| Crystal | Case | Theory | Remark | Total in-plane IR intensity per cell (both components added) [km/mol] |
|---|---|---|---|---|
| low-cristobalite SiO2(101) (NH2 coverage: 4.9 nm⁻²) | band of the rock of CH3 bonded to C (mixed with the rock of CH2 bonded to C and N; the 3rd highest in wavenumber of 3 such; 2 modes per cell) at the reacting site after the step N-H* + Hf(NEtMe)4 → N-Hf(NEtMe)3* + HNEtMe, 1.6 nm² surface cell | PBEsol | not checked against measurements; one of several forms of this termination; the product may have lower forms; rough, from few k-points | 2.6 |